Simulation summary

DFT (PBEsol) run on B2 PdCu [No. 221], -1.5% equibiaxial strain in (110) finished: density = 11.06 g/cm3, avg. NN distance r_NN = 2.526 angstrom, minimum first-shell distance around Cu = 2.526 angstrom, longest Cu bond length in the first coordination shell = 2.574 angstrom, perpendicular strain ε_⊥ along the (110) normal = 1.274 %
HSE03 run on tetragonal B2AsSb [No. 115] finished: theoretical band gap = 1.27 eV